Simulation summary

Hg3(BF4)2S2 (space group I-4)
functional: r2SCAN with spin-orbit coupling
E$_{inv}$ (r2SCAN, negative for inverted bands): 0.90 eV